First-principles data

compound & symmetry & case & functional & vertical distance above the unrelaxed terrace plane [Å] & shortest Sb-Cu interatomic distance [Å] \\
\hline
Cu & Fm-3m & solute Sb on the (111) surface, unreconstructed, with the A step (close-packed, with a square microfacet), on the vicinal (557) surface with terraces 12.4 Å wide, one Sb per 7.6 Å of step, with Sb as an adatom on the terrace, in an fcc hollow & PBEsol & 1.94 & 2.51 \\